DFT results

DFT-r2SCAN run on Ti2NbAlC (titanium niobium aluminum carbide) (space group P4/mmm, #123) finished: N(EF) = 0.27 per eV per atom
r²SCAN+U shifted to the HSE06 gap run on RaSr3Mn4O12 (radium strontium manganese oxide) (space group P-6m2, #187) finished: refractive index n (λ → ∞) = 2.30, electronic part of the relative permittivity (εel) = 5.30, index of refraction at 589 nm = 2.42, long-wavelength Δn = 0.135, Δn(589 nm) = 0.167, Abbe number = 13